First-principles data

Formula	Symmetry	System	Functional	Remark	Result
AuCu3-type Tl3Y	No. 221	isolated Mn solute atom	r²SCAN	it replaces Tl	dissolution enthalpy under solute-saturated conditions 0.56 eV; volume change ΔV -9.5 Å³ per solute atom; solute magnetic moment 4.5 Bohr magnetons
monoclinic ZrO2	P21/c	Al on Zr's site next to Ga on Zr's site	PBE0	-	(0/-2) defect level above the top of the valence band 2.04 eV
Mo2SbS2	No. 11	(100) surface, terminated by S over Mo	r²SCAN	-	WF 5.0 eV
AgSbSCl2	No. 63	-	r2SCAN+rVV10	-	shortest Ag–S distance 2.45 angstrom; shortest Sb–S distance 2.57 angstrom; shortest Sb–Cl distance 2.72 angstrom